Relaxed structures from a DFT study of these cases:
- an N vacancy with added 2 F near the interface of SiO2 on the polar faces of Al0.25Ga0.75N
- an N vacancy near the interface of SiO2 on the polar faces of Al0.25Ga0.75N

They can include metastable forms and reference structures, such as a clean host or a free molecule. Learned potentials proposed many of the starting structures, and made any amorphous part.

A periodic cell (Al20F2Ga59H6N74O73Si33, net moment 1 μB), relaxed in r2SCAN:
267
Lattice="11.4786 0 0 -0.4415 11.4701 0 0.8757 -0.6175 24.9292" pbc="T T T"
N 2.285 8.851 0.425
N 8.477 7.191 0.5
N 4.608 11.071 0.562
N 9.385 4.172 0.662
N 6.225 4.91 0.72
N 3.28 5.733 0.698
N 0.141 6.46 0.679
N 5.41 7.944 0.663
N 1.862 0.428 0.844
N 7.206 1.92 0.839
N 1.018 3.411 0.822
N 10.741 9.574 0.82
N 7.77 10.336 0.823
N 10.361 1.147 0.904
N 4.113 2.714 0.926
Ga 8.012 5.416 1.24
Ga 1.903 7.044 1.24
Ga 10.278 7.725 1.216
Ga 4.079 9.309 1.189
Ga 6.777 0.1 1.317
Ga 3.729 0.864 1.276
Ga 11.137 4.714 1.312
Ga 7.2 8.529 1.291
Al 1.038 10.079 1.255
Al 0.579 1.674 1.431
Ga 8.997 2.406 1.371
Ga 2.767 3.993 1.403
Al 5.003 6.188 1.355
Al 9.474 10.869 1.405
Ga 5.89 3.188 1.469
N 8.011 5.466 3.225
N 1.955 7.033 3.233
N 10.256 7.739 3.193
N 7.136 8.501 3.235
N 4.088 9.244 3.195
N 1.086 10.003 3.174
N 6.757 0.113 3.271
N 3.708 0.878 3.255
N 0.612 1.671 3.296
N 8.956 2.431 3.316
N 2.789 4.021 3.336
N 11.153 4.712 3.259
N 4.986 6.238 3.259
N 9.432 10.815 3.277
N 5.885 3.232 3.382
Ga 1.932 0.349 3.845
Ga 0.149 6.502 3.85
Al 5.401 8.007 3.845
Ga 10.767 9.52 3.831
Ga 10.306 1.149 3.887
Ga 7.189 1.907 3.926
Ga 4.1 2.679 3.917
Ga 1.016 3.463 3.925
Ga 9.375 4.235 3.896
Al 6.295 4.997 3.904
Al 3.242 5.769 3.892
Ga 8.493 7.24 3.866
Al 2.365 8.78 3.855
Ga 7.645 10.291 3.868
Ga 4.553 11.041 3.878
N 1.916 0.363 5.795
N 10.294 1.144 5.819
N 9.424 4.25 5.842
N 6.292 4.997 5.804
N 3.208 5.777 5.8
N 0.17 6.477 5.825
N 8.494 7.264 5.819
N 5.384 8.048 5.761
N 2.386 8.763 5.787
N 10.754 9.531 5.779
N 7.604 10.324 5.819
N 4.581 11.033 5.848
N 7.166 1.885 5.86
N 4.087 2.679 5.859
N 0.979 3.478 5.859
Al 6.761 0.121 6.395
Ga 3.682 0.87 6.435
Ga 0.591 1.655 6.426
Ga 8.959 2.435 6.409
Al 11.163 4.728 6.433
Al 1.907 7.009 6.406
Ga 10.276 7.757 6.418
Al 4.119 9.285 6.426
Ga 1.035 10.05 6.421
Ga 9.407 10.809 6.382
Ga 5.859 3.214 6.48
Ga 2.764 3.982 6.462
Ga 8.05 5.483 6.493
Ga 4.98 6.271 6.498
Ga 7.148 8.527 6.46
N 6.804 0.16 8.272
N 8.959 2.436 8.325
N 11.161 4.706 8.321
N 1.909 6.998 8.31
N 9.407 10.802 8.312
N 3.66 0.906 8.394
N 0.619 1.616 8.364
N 5.814 3.25 8.449
N 2.796 3.938 8.413
N 7.992 5.46 8.448
N 10.235 7.776 8.363
N 7.096 8.5 8.429
N 4.156 9.281 8.358
N 1.03 10.111 8.393
N 5.019 6.275 8.501
Ga 10.274 1.134 8.906
Ga 0.099 6.501 8.931
Ga 2.362 8.793 8.914
Ga 7.639 10.302 8.927
Ga 4.616 11.117 8.931
Al 1.931 0.406 8.973
Ga 7.196 1.953 8.961
Al 4.078 2.666 8.996
Ga 1 3.42 9.016
Ga 9.391 4.204 8.997
Ga 10.707 9.549 8.98
Al 6.279 4.978 9.137
Ga 3.231 5.722 9.054
Ga 8.474 7.252 9.073
Al 5.382 8.041 9.145
N 10.223 1.148 10.804
N 7.653 10.29 10.845
N 1.89 0.42 10.869
N 7.237 1.967 10.906
N 4.021 2.662 10.852
N 9.395 4.139 10.914
N 11.576 6.521 10.854
N 2.266 8.729 10.862
N 0.944 3.332 10.966
N 8.475 7.247 11.013
N 10.697 9.575 10.971
N 6.27 4.95 11.114
N 3.141 5.766 11.055
N 5.283 8.078 11.128
Al 1.791 6.992 11.294
Ga 1.006 10.106 11.28
Ga 6.853 0.176 11.416
Al 0.469 1.551 11.484
Al 8.992 2.406 11.522
Ga 11.156 4.704 11.507
Ga 9.378 10.868 11.497
Ga 5.79 3.095 11.584
Ga 7.159 8.544 11.636
Ga 2.684 3.929 11.673
Ga 8.131 5.427 11.687
Ga 10.252 7.758 11.717
F 4.068 10.78 11.745
Ga 4.935 6.215 11.848
Ga 3.492 1.13 11.867
Al 3.811 9.042 11.899
O 11.602 0.902 13.062
O 5.277 2.121 13.081
O 6.826 -0.161 13.164
O 9.239 2.137 13.217
H 2.76 3.774 13.189
O 11.417 5.183 13.236
H 10.463 7.903 13.227
O 8.736 5.3 13.389
O 2.873 8.793 13.355
O 7.497 8.878 13.396
F 2.95 0.654 13.463
O 4.907 6.258 13.682
O 8.991 11.042 13.65
Si 10.235 1.071 13.903
Si 7.423 10.375 13.962
Si 10.13 5.237 14.202
Si 5.329 2.328 14.69
O 6.486 3.466 14.917
Si 3.114 9.07 14.95
O 4.266 10.197 14.945
O 3.857 2.756 15.173
O 10.252 3.958 15.184
Si 4.29 6.288 15.182
O 10.168 6.515 15.23
O 3.053 5.221 15.268
O 10.657 1.418 15.419
O 6.878 10.438 15.484
O 5.747 1.06 15.585
O 1.248 3.176 15.627
O 3.645 7.707 15.58
Si 2.762 3.727 15.827
O 1.817 9.47 15.839
Si 5.363 10.95 15.856
Si 11.164 2.889 15.955
O 7.94 5.417 16.062
Si 7.29 3.919 16.241
O 5.363 6.128 16.406
Si 9.058 6.576 16.392
O 8.628 8.147 16.589
O 10.862 9.616 16.693
O 8.344 2.811 16.767
Si 0.922 9.369 17.188
O 3.036 3.752 17.402
Si 9.428 9.31 17.403
O 4.966 10.594 17.375
O 10.808 2.952 17.546
O 6.213 3.983 17.466
O 8.513 10.627 17.677
Si 5.783 5.497 17.85
O 9.638 6.15 17.846
O 1.04 7.938 17.984
Si 9.276 2.823 18.105
O 1.391 10.541 18.233
O 7.079 6.11 18.657
Si 3.166 4.571 18.766
O 4.505 5.491 18.827
Si 5.396 -0.405 18.92
O 9.103 1.461 18.936
O 1.897 5.553 18.927
O 9.856 8.834 18.898
Si 8.482 -0.021 19.018
Si 8.619 5.654 19.011
O 4.447 0.904 19.099
O 8.82 4.043 19.085
O 6.902 0.063 19.224
Si 1.452 7.058 19.298
Si 1.647 -0.408 19.767
O 4.481 9.779 19.809
O 3.292 3.401 19.852
O 2.068 1.132 20.013
O 2.72 7.786 19.988
Si 3.54 1.831 20.092
Si 9.945 9.772 20.224
O 11.148 10.841 20.191
O 8.607 10.659 20.322
O 9.068 6.351 20.392
O 11.712 6.85 20.373
Si 3.304 9.111 20.705
O 2.112 10.2 20.79
Si 10.31 7.073 21.133
O 10.117 8.663 21.365
O 4.332 1.886 21.496
O 5.792 -0.251 22.068
O 3.66 8.688 22.244
Si 5.251 1.162 22.582
O 10.2 6.463 22.669
O 6.17 8.639 23.127
O 5.34 4.182 23.216
O 1.559 7.322 23.216
O 11.505 4.237 23.268
O 2.746 4.723 23.32
O 6.449 1.944 23.355
O 10.173 1.912 23.37
O 8.781 4.111 23.35
O 7.418 6.26 23.384
O 1.545 0.893 23.469
O 4.693 6.612 23.51
Si 2.693 8.397 23.53
Ga 6.014 10.371 23.502
O 8.198 -0.553 23.551
Ga 1.172 5.583 23.649
O 8.739 8.335 23.555
O 10.334 10.358 23.599
O 4.132 0.65 23.724
Ga 7.017 3.73 23.699
Si 8.972 6.754 23.692
O 1.987 9.874 23.654
Ga 11.279 0.602 23.849
Si 10.204 3.461 23.772
Si 4.198 5.086 23.822
Si 6.16 7.24 23.812
Si 2.709 -0.044 24.012
Si 8.86 9.866 23.979
H 8.042 1.276 24.743
H 1.921 2.787 24.725
H 11.564 9.043 24.727
H 5.079 2.146 24.842

A periodic cell (Al20F2Ga59H6N74O73Si33, net moment 1 μB), relaxed in r2SCAN:
267
Lattice="11.4786 0 0 -0.4415 11.4701 0 0.8757 -0.6175 24.9292" pbc="T T T"
N 2.263 8.905 0.434
N 8.456 7.246 0.527
N 4.588 11.132 0.572
N 9.367 4.226 0.68
N 6.205 4.961 0.729
N 3.259 5.784 0.719
N 0.12 6.511 0.7
N 5.393 7.999 0.689
N 1.856 0.49 0.836
N 7.19 1.975 0.85
N 1.002 3.468 0.835
N 10.727 9.634 0.829
N 7.754 10.392 0.832
N 10.345 1.199 0.917
N 4.1 2.765 0.926
Ga 10.264 7.783 1.236
Ga 4.062 9.368 1.202
Ga 6.761 0.156 1.331
Ga 3.716 0.921 1.299
Ga 11.12 4.766 1.336
Ga 7.991 5.467 1.261
Ga 1.883 7.097 1.258
Ga 7.184 8.586 1.315
Al 1.024 10.141 1.266
Al 0.566 1.731 1.438
Ga 8.982 2.46 1.39
Ga 2.753 4.043 1.422
Al 4.986 6.239 1.373
Al 9.458 10.924 1.423
Ga 5.872 3.243 1.484
N 8.004 5.525 3.249
N 1.948 7.092 3.246
N 10.249 7.799 3.209
N 4.082 9.308 3.209
N 1.076 10.067 3.18
N 6.749 0.174 3.287
N 3.701 0.943 3.275
N 0.603 1.736 3.304
N 8.949 2.492 3.334
N 11.147 4.77 3.282
N 4.978 6.295 3.277
N 7.132 8.562 3.257
N 9.423 10.875 3.293
N 5.875 3.292 3.397
N 2.78 4.081 3.355
Ga 1.919 0.413 3.856
Ga 10.299 1.21 3.906
Ga 7.183 1.968 3.944
Ga 4.092 2.746 3.943
Ga 9.372 4.295 3.924
Al 6.288 5.057 3.928
Al 3.235 5.83 3.914
Ga 0.142 6.562 3.872
Ga 8.49 7.3 3.892
Al 5.396 8.065 3.86
Al 2.355 8.842 3.863
Ga 10.758 9.579 3.85
Ga 7.639 10.352 3.89
Ga 4.546 11.104 3.9
Ga 1.009 3.525 3.954
N 1.908 0.433 5.796
N 10.294 1.211 5.838
N 6.294 5.059 5.83
N 3.211 5.845 5.826
N 0.176 6.542 5.841
N 8.502 7.329 5.846
N 5.391 8.107 5.773
N 2.384 8.827 5.781
N 10.754 9.591 5.792
N 7.606 10.39 5.839
N 7.17 1.952 5.878
N 4.085 2.758 5.888
N 0.983 3.55 5.895
N 9.434 4.316 5.873
N 4.577 11.104 5.879
Al 6.774 0.192 6.415
Ga 3.657 0.952 6.441
Ga 8.963 2.502 6.438
Al 1.907 7.085 6.428
Al 4.111 9.332 6.422
Ga 1.037 10.116 6.434
Ga 9.415 10.871 6.407
Ga 0.592 1.718 6.45
Ga 5.867 3.276 6.506
Ga 2.765 4.063 6.505
Al 11.171 4.809 6.476
Ga 8.055 5.548 6.519
Ga 4.984 6.337 6.527
Ga 10.291 7.817 6.457
Ga 7.153 8.591 6.485
N 6.793 0.225 8.301
N 1.925 7.089 8.321
N 4.16 9.335 8.34
N 9.419 10.871 8.333
N 3.647 0.987 8.404
N 0.629 1.684 8.387
N 8.961 2.503 8.357
N 11.182 4.802 8.373
N 10.273 7.829 8.397
N 1.041 10.185 8.371
N 5.829 3.308 8.478
N 2.806 4.031 8.483
N 8.002 5.52 8.471
N 5.033 6.348 8.541
N 7.113 8.567 8.455
Ga 4.572 11.162 8.74
Ga 10.288 1.204 8.926
Ga 7.65 10.372 8.947
Al 1.926 0.444 9.039
Ga 7.205 2.01 9.008
Al 4.099 2.732 9.015
Ga 0.986 3.481 9.021
Ga 9.409 4.276 9.027
Ga 0.166 6.602 9.043
Ga 2.352 8.887 8.982
Ga 10.751 9.617 9.012
Ga 3.227 5.865 9.092
Ga 8.508 7.313 9.088
Al 6.295 5.038 9.166
Al 5.39 8.126 9.17
F 5.302 -0.192 10.638
N 10.255 1.234 10.825
N 1.89 0.481 10.897
N 4.049 2.758 10.891
N 9.455 4.208 10.942
N 2.341 8.867 10.86
N 10.714 9.623 10.948
N 7.682 10.371 10.866
N 7.263 2.028 10.971
N 0.971 3.415 11.024
N 0.234 6.641 10.976
N 8.515 7.285 11.019
N 6.304 4.988 11.138
N 3.175 5.881 11.157
N 5.309 8.187 11.158
Ga 2.727 4.046 11.335
Ga 9.436 10.913 11.416
Al 0.505 1.594 11.543
Ga 11.205 4.835 11.54
Ga 6.981 0.262 11.561
Al 9.03 2.481 11.564
Ga 5.805 3.128 11.65
Al 1.906 7.232 11.649
Ga 7.204 8.598 11.62
Ga 8.165 5.483 11.703
Ga 10.293 7.859 11.742
Ga 1.002 10.175 11.677
Ga 5.013 6.308 11.852
Ga 3.339 1.269 12.015
Al 3.803 9.158 11.96
F 3.592 10.802 12.558
O 11.553 0.938 13.105
O 5.208 2.018 13.103
H 2.537 1.835 13.222
O 2.811 8.206 13.239
O 6.345 11.14 13.218
O 9.169 2.089 13.253
O 11.44 5.148 13.309
H 10.431 7.929 13.267
O 8.734 5.207 13.406
O 7.61 8.792 13.378
O 5.132 6.292 13.681
O 8.955 11.013 13.769
Si 10.175 1.03 13.944
Si 7.451 10.253 14.002
Si 10.121 5.165 14.228
Si 5.263 2.033 14.738
O 3.317 4.738 14.681
Si 3 8.566 14.879
O 4.25 9.608 14.869
O 6.408 3.161 15.038
Si 4.348 5.987 15.052
O 10.254 3.884 15.21
O 10.11 6.427 15.266
O 3.797 2.344 15.364
O 5.58 0.633 15.45
O 10.611 1.346 15.466
O 3.354 7.167 15.55
O 6.814 10.149 15.493
O 1.241 3.039 15.59
Si 2.777 3.548 15.671
O 1.767 9.143 15.756
Si 5.254 10.535 15.776
Si 11.151 2.804 15.974
O 7.884 5.236 16.064
Si 7.245 3.736 16.296
O 5.322 5.892 16.363
Si 8.981 6.423 16.405
O 8.526 7.986 16.612
O 10.837 9.358 16.635
O 8.343 2.672 16.799
O 2.995 4.156 17.121
Si 0.892 9.128 17.135
O 4.826 10.249 17.305
Si 9.399 9.137 17.364
O 6.189 3.827 17.539
O 10.813 2.874 17.573
O 8.571 10.516 17.594
O 9.595 6 17.846
Si 5.76 5.359 17.854
O 1.03 7.745 18.005
Si 9.281 2.711 18.133
O 1.368 10.352 18.12
O 7.058 5.988 18.646
Si 3.146 4.529 18.662
O 4.492 5.425 18.844
Si 4.928 10.823 18.818
Si 8.472 -0.157 18.922
O 9.088 1.33 18.926
O 9.809 8.681 18.869
O 6.88 -0.139 19.015
O 4.436 0.667 18.982
Si 8.594 5.529 19.032
O 8.802 3.917 19.121
O 1.855 5.39 19.07
Si 1.428 6.916 19.357
O 3.305 3.155 19.45
Si 1.182 10.901 19.651
O 4.498 9.606 19.812
O 2.067 0.965 19.893
Si 3.548 1.65 19.925
O 2.717 7.63 20.018
O 11.116 10.718 20.067
Si 9.905 9.661 20.164
O 8.558 10.534 20.249
O 9.042 6.244 20.404
O 11.679 6.763 20.423
Si 3.287 8.982 20.695
O 2.073 10.047 20.69
Si 10.264 7.002 21.149
O 4.328 1.848 21.329
O 10.074 8.597 21.342
O 5.738 -0.246 22.061
O 3.628 8.646 22.249
Si 5.215 1.199 22.506
O 10.153 6.458 22.702
O 5.292 4.197 23.245
O 6.144 8.69 23.159
O 6.426 1.983 23.259
O 11.486 4.274 23.287
O 2.718 4.795 23.332
O 1.493 7.391 23.26
O 10.145 1.956 23.392
O 8.749 4.14 23.367
O 7.396 6.307 23.41
O 1.512 0.947 23.475
O 4.69 6.645 23.535
Si 2.658 8.442 23.546
Ga 5.99 10.43 23.511
O 8.176 -0.505 23.555
O 8.728 8.382 23.565
O 2.01 9.948 23.625
O 10.311 10.404 23.59
O 4.087 0.772 23.67
Ga 6.985 3.753 23.696
Ga 1.137 5.636 23.672
Si 8.944 6.801 23.725
Si 10.178 3.506 23.791
Si 4.173 5.132 23.847
Si 6.143 7.291 23.84
Ga 11.253 0.646 23.863
Si 2.698 0.03 24.002
Si 8.839 9.915 23.986
H 1.904 2.85 24.738
H 11.543 9.097 24.735
H 8.039 1.328 24.752
H 5.043 2.187 24.838

A periodic cell (Al20F2Ga59H6N74O73Si33, charge -1), relaxed in r2SCAN:
267
Lattice="11.4786 0 0 -0.4415 11.4701 0 0.8757 -0.6175 24.9292" pbc="T T T"
N 2.248 8.829 0.414
N 8.44 7.171 0.481
N 9.345 4.146 0.641
N 5.374 7.915 0.647
N 4.567 11.043 0.55
N 6.193 4.882 0.709
N 3.246 5.705 0.672
N 0.105 6.434 0.652
N 1.812 0.396 0.832
N 7.167 1.887 0.831
N 0.978 3.38 0.801
N 10.697 9.546 0.802
N 7.722 10.307 0.803
N 10.316 1.125 0.893
N 4.075 2.685 0.924
Ga 7.978 5.394 1.232
Ga 1.866 7.014 1.226
Ga 10.239 7.696 1.205
Ga 4.042 9.279 1.185
Al 0.991 10.048 1.249
Ga 6.734 0.07 1.32
Ga 3.682 0.833 1.269
Ga 11.099 4.686 1.293
Al 4.966 6.158 1.343
Ga 7.161 8.501 1.286
Al 0.535 1.645 1.424
Ga 8.953 2.381 1.369
Ga 2.727 3.965 1.385
Al 9.427 10.841 1.39
Ga 5.855 3.156 1.463
N 3.664 0.832 3.239
N 11.107 4.673 3.233
N 7.97 5.43 3.21
N 4.946 6.198 3.24
N 1.912 6.989 3.207
N 10.211 7.699 3.173
N 7.094 8.464 3.224
N 4.047 9.204 3.18
N 1.037 9.96 3.157
N 6.71 0.07 3.266
N 0.564 1.63 3.28
N 8.908 2.391 3.306
N 2.745 3.981 3.311
N 9.38 10.775 3.259
N 5.847 3.19 3.37
Ga 1.884 0.307 3.835
Ga 0.102 6.46 3.837
Al 5.36 7.964 3.837
Al 2.319 8.735 3.838
Ga 10.715 9.48 3.824
Ga 10.257 1.106 3.882
Ga 7.144 1.861 3.933
Ga 4.058 2.637 3.901
Ga 0.97 3.424 3.908
Ga 9.333 4.194 3.89
Al 6.255 4.954 3.897
Al 3.201 5.724 3.877
Ga 8.45 7.202 3.864
Ga 7.598 10.252 3.877
Ga 4.507 10.999 3.883
N 5.342 7.996 5.743
N 1.862 0.31 5.771
N 10.238 1.09 5.805
N 4.045 2.624 5.828
N 0.928 3.428 5.828
N 9.378 4.197 5.829
N 6.253 4.942 5.787
N 3.167 5.721 5.772
N 0.118 6.425 5.798
N 8.445 7.219 5.81
N 2.338 8.704 5.75
N 10.696 9.48 5.762
N 7.55 10.276 5.825
N 7.119 1.822 5.862
N 4.527 10.978 5.851
Al 6.706 0.066 6.423
Ga 3.617 0.831 6.428
Ga 0.536 1.605 6.412
Ga 8.913 2.383 6.416
Ga 2.718 3.92 6.443
Al 11.118 4.675 6.426
Al 1.86 6.95 6.382
Ga 10.231 7.704 6.421
Al 4.062 9.214 6.411
Ga 0.986 9.99 6.403
Ga 9.357 10.758 6.395
Ga 5.811 3.159 6.48
Ga 8.008 5.434 6.491
Ga 4.939 6.216 6.488
Ga 7.097 8.475 6.475
N 6.699 0.082 8.316
N 0.556 1.558 8.328
N 8.908 2.374 8.327
N 11.115 4.645 8.303
N 1.864 6.921 8.262
N 4.094 9.197 8.336
N 0.98 10.028 8.342
N 9.341 10.745 8.322
N 3.589 0.851 8.377
N 5.776 3.186 8.429
N 2.749 3.85 8.365
N 7.959 5.408 8.434
N 10.19 7.712 8.357
N 7.038 8.445 8.442
N 4.987 6.215 8.467
Ga 4.479 11.027 8.815
Ga 10.233 1.079 8.923
Ga 0.073 6.438 8.934
Ga 2.294 8.701 8.914
Al 1.852 0.33 8.973
Ga 7.143 1.89 8.97
Al 4.034 2.607 9.04
Ga 0.96 3.353 9.001
Ga 9.353 4.151 9.001
Ga 3.189 5.633 9.009
Ga 10.666 9.49 8.978
Ga 7.574 10.243 8.962
Al 6.246 4.917 9.119
Ga 8.428 7.2 9.086
Al 5.319 7.969 9.162
N 1.721 0.302 10.79
N 10.17 1.097 10.823
N 11.551 6.441 10.84
N 2.199 8.628 10.827
F 4.699 11.019 10.756
N 7.211 1.901 10.905
N 4.038 2.645 10.86
N 0.911 3.261 10.938
N 9.365 4.095 10.919
N 3.137 5.643 10.928
N 7.597 10.243 10.882
N 8.427 7.213 11.022
N 10.647 9.49 10.957
N 6.295 4.901 11.07
N 5.217 7.991 11.161
Ga 0.986 10.031 11.251
Al 1.779 6.84 11.391
Ga 6.868 0.157 11.504
Al 0.462 1.471 11.456
Al 8.958 2.369 11.524
Ga 5.759 3.062 11.546
Ga 11.145 4.633 11.498
Ga 9.355 10.801 11.467
Ga 2.699 3.824 11.609
Ga 8.113 5.393 11.695
Ga 10.234 7.692 11.691
Ga 7.099 8.493 11.689
Ga 4.905 6.075 11.787
Al 3.623 8.67 12.016
Ga 3.471 1.14 12.443
F 2.578 7.228 12.895
O 11.615 0.931 13.087
O 6.735 -0.224 13.227
O 9.231 2.166 13.231
O 5.494 2.274 13.186
H 2.673 3.843 13.15
O 11.432 5.158 13.22
H 10.455 7.851 13.199
O 3.017 9.647 13.306
O 8.76 5.357 13.398
O 7.497 8.883 13.441
O 5.049 6.137 13.632
O 8.973 11.081 13.672
Si 10.242 1.111 13.909
Si 7.426 10.388 13.993
Si 10.161 5.301 14.192
Si 5.478 2.52 14.765
Si 3.212 9.4 14.905
O 6.583 3.695 14.974
Si 4.375 6.423 15.076
O 3.842 7.946 15.148
O 3.957 2.9 15.195
O 10.279 4.056 15.225
O 10.241 6.603 15.208
O 3.112 5.396 15.301
O 4.247 10.554 15.279
O 10.697 1.514 15.416
O 6.958 10.534 15.534
O 1.316 3.293 15.629
O 5.952 1.292 15.713
Si 2.832 3.878 15.817
O 1.884 9.501 15.846
Si 11.223 2.983 15.948
Si 5.966 -0.293 16.002
O 8.013 5.604 16.111
Si 7.378 4.106 16.297
O 5.373 6.372 16.394
Si 9.167 6.735 16.393
O 8.759 8.316 16.594
O 8.391 2.967 16.834
O 10.959 9.795 16.779
Si 1.02 9.454 17.211
O 3.088 3.897 17.402
O 6.264 4.199 17.484
Si 9.516 9.466 17.464
O 5.304 10.78 17.54
O 10.881 3.05 17.552
Si 5.833 5.723 17.82
O 8.587 10.769 17.788
O 9.726 6.317 17.861
O 1.082 8.009 17.995
Si 9.358 2.972 18.142
O 1.573 10.593 18.254
O 7.141 6.314 18.638
Si 3.268 4.703 18.765
O 4.56 5.69 18.808
O 9.19 1.625 19.007
O 1.981 5.651 18.994
Si 8.674 5.828 19.001
O 9.928 8.949 18.951
Si 5.583 -0.304 19.084
O 8.901 4.218 19.094
Si 8.614 0.128 19.151
O 4.594 0.982 19.208
Si 1.495 7.151 19.326
O 7.056 0.186 19.506
Si 1.807 -0.291 19.761
O 3.484 3.522 19.835
O 2.154 1.279 19.923
O 4.623 9.817 19.859
O 2.719 7.952 20.012
Si 3.635 1.945 20.106
O 11.33 10.893 20.207
Si 10.095 9.867 20.28
O 9.087 6.517 20.398
O 11.748 6.897 20.381
O 8.813 10.823 20.43
Si 3.398 9.222 20.746
O 2.312 10.42 20.831
Si 10.361 7.153 21.159
O 10.255 8.747 21.413
O 4.298 1.958 21.574
O 5.742 -0.238 22.084
O 3.679 8.73 22.28
Si 5.209 1.17 22.619
O 10.211 6.483 22.669
O 6.163 8.624 23.117
O 5.329 4.186 23.189
O 11.474 4.22 23.25
O 1.571 7.293 23.176
O 10.138 1.9 23.34
O 8.754 4.105 23.325
O 2.724 4.699 23.291
O 6.414 1.932 23.395
O 7.399 6.25 23.365
O 8.153 -0.569 23.532
O 1.503 0.871 23.451
O 4.664 6.601 23.49
O 8.723 8.326 23.512
Si 2.675 8.386 23.528
Ga 5.969 10.353 23.503
Ga 1.151 5.562 23.629
O 1.929 9.848 23.637
O 10.289 10.354 23.604
O 4.085 0.628 23.737
Ga 6.994 3.723 23.701
Si 8.953 6.746 23.673
Ga 11.236 0.595 23.847
Si 10.171 3.446 23.754
Si 4.174 5.07 23.799
Si 6.135 7.223 23.798
Si 2.659 -0.072 24.003
Si 8.815 9.851 23.964
H 7.999 1.241 24.735
H 1.881 2.748 24.705
H 11.521 9.018 24.71
H 5.054 2.12 24.843
